## As1 Na2 S4 Sc1 (P2/m)
r²SCAN results
electron effective mass: 0.31 electron masses

## Al2 Ba1 Mg1 Zn2 (P3̄m1)
GGA-PBEsol results
lowest optical phonon at the zone centre (negative if imaginary): 70.96 cm⁻¹
resistivity from phonons at 300 K (in the basal plane): 26.43 μΩ cm
resistivity from phonons at 300 K (along c): 42.94 μΩ cm
electron-phonon coupling constant λ: 0.496
electrons' mean free path at 300 K: 6.387 nm

## Au1 Br6 Zr1 (P1̄)
r2SCAN+D3(BJ) results
remark: without LO-TO splitting
highest zone-center phonon: 246 cm⁻¹

## alpha-sodium azide
GGA-PBEsol results
volume: 14.6 Å³ per atom